{"formula": "Ru3Ir", "sg": "No. 194", "xc": "r2SCAN", "density [g/cm³]": 15.06, "energy above competing phases [meV/atom]": -10, "cohesive energy [eV/atom]": 6.56, "states at Fermi level [per eV per atom]": 0.74}
{"formula": "MoO3", "sg": "C2/m", "xc": "r2SCAN+rVV10", "density [g/cm³]": 4.47, "energy above competing phases [meV/atom]": 71, "cohesive energy [eV/atom]": 5.66, "observed": "MoO3 (orthorhombic, Pnma): density 4.69 g/cm³; MoO3 (rhombic, Pnma): cohesive energy 5.5367 eV per atom (0 K)"}